{"formula": "w-aluminum nitride", "case": "Os on the Al site, charge -1, spin 1, about C3v symmetry, nucleus: Al with 4 N at 1.88 to 1.90 Å, 5.42 Å from the atom with the most spin, mean of 3 alike", "xc": "r2SCAN on HSE06 geometries", "²⁷Al quadrupolar coupling constant [MHz]": 2.11, "Voronoi spin population of the atom [electrons]": 0.002}
{"formula": "corundum (alumina)", "case": "pair made of Zr on the Al site and F on the O site, charge -1, spin 1/2, about C1 symmetry, nucleus: Al with 1 F at 1.73 Å and 5 O at 1.88 to 1.98 Å, 3.1 Å from the atom with the most spin", "xc": "HSE06 hybrid DFT", "²⁷Al quadrupolar coupling constant [MHz]": -7.40, "asymmetry parameter η": 0.29, "Voronoi spin population of the atom [electrons]": 0.039, "s-orbital spin population in the atom's PAW sphere [electrons]": 0.002, "local p-channel spin population (PAW-sphere projection) [electrons]": 0.005, "d-orbital spin population in the atom's PAW sphere [electrons]": 0.005}